First-principles data

Within LDA, VNbS4 (space group P-6m2) (remark: doubtful) is found to have an average volume per atom of 17.2 Å³/atom.

Within PBEsol, YSc2Ga3N6 (space group C2) is found to have an average volume per atom of 10.9 Å³/atom.

Within PBEsol, CoNiCuAl3 (space group Cmcm) is found to have an average volume per atom of 12.2 Å³/atom.

TlAg3Se2 (space group C2/m) was studied in PBE, where its average volume per atom equals 24.6 Å³/atom.